Calculated properties

| Compound | Space group | Method | Remark | ΔHf [eV atom⁻¹] | experiment |
|---|---|---|---|---|---|
| TiSnSb | Fddd | HSE06 | doubtful: it includes the strain energy of another functional's geometry | -0.4 | - |
| A15 Mo3Si | Pm-3n | HSE06 | - | -0.3 | formation enthalpy -125.2 kJ/mol, or -0.3244 eV/atom (single crystal, 298 K) |
| Sr3BeN2O | P4/mmm | r2SCAN | - | -1.5 | - |
| orthorhombic ordered Sr0.5Ca2.5Sn5 | #38 | LDA | doubtful: it includes the strain energy of another functional's geometry | -0.6 | - |
| tetragonal MgCd2Y4Ag | #107 | PET-MAD-S 1.6 (machine-learned potential) | - | -0.3 | - |
| ScNiPt3Au | R3m | r2SCAN | - | -0.6 | - |
| tetragonal Ta4Ru | #87 | r2SCAN | - | -0.2 | - |
| tetragonal Sc5SiS4 | #87 | MS1 | doubtful: it includes the strain energy of another functional's geometry | -1.7 | - |
| monoclinic CdSn2O2Br2 | #12 | HSE06 | doubtful: it includes the strain energy of another functional's geometry | -1.1 | - |
| rhombohedral MnNi3Te3Se | #160 | optB86b-vdW | doubtful: it includes the strain energy of another functional's geometry | -0.2 | - |
| orthorhombic Fe4Co4Pt | #44 | PET-OMat-S (machine-learned potential) | - | 0.0 | - |
| Sc6RhAs2 | P-62m | r2SCAN+SOC | doubtful: it includes the strain energy of another functional's geometry | -1.0 | - |
| MgSnFeF6 | C2 | r2SCAN | - | -2.8 | - |
| triclinic ordered OsSbTe0.5S0.5 | #2 | PBEsol | - | -0.2 | - |
| rhombohedral CaRuGa2 | #166 | PET-MAD-S 1.6 (machine-learned potential) | - | -0.4 | - |
| monoclinic Ti10BC5Si4 | #10 | HSE06 | doubtful: it includes the strain energy of another functional's geometry | -0.9 | - |